An F atom (in F5Mo; bonded to Mo; one of 2 alike) of reacted MoF6 (split into F5MoO (with O from the slab, on La) and F (on La)) on clean hexagonal La2O3(0001) (0.83 nm⁻² coverage) was studied in r2SCAN+rVV10 (remark: other products may be lower), where its bond distance R(F–Mo) equals 1.83 Å and its vertical distance above the highest heavy atom of the adsorbate-free surface equals 3.3 Å.